formula; symmetry; method; electron effective mass [m_e]
low-temperature ludwigite Fe3O5B; -; r2SCAN+U; 44.00
Sr3AsN; Pnma; r2SCAN+rVV10; 0.54
HgCrO4; Cmcm; r2SCAN meta-GGA; 1.60
C14H14N4O4Zn; Cc; r2SCAN+rVV10; 2.30
PbSrS2; P4/mmm; r2SCAN+rVV10; 0.20
AuLa5Se8; I-4; r2SCAN+rVV10; 0.74
Cr2Ba3O6; R-3c; r2SCAN+U; 3.50
C15H18O5; P21; r2SCAN+rVV10; 20.00